DFT results

Task: estimate the r2SCAN with semicore states result for an O atom (bonded to 2 In and 1 Zn at 1.99 to 2.05 Å) in a-InGaZnO<sub>4</sub> cooled at a rate of 3 × 10¹² K/s (quenched structure 2, no defects) (remark: such values missed their lab check; a learned potential made the glass).
Answer: ¹⁷O quadrupole coupling C_Q (eQV_zz/h) 4.16 MHz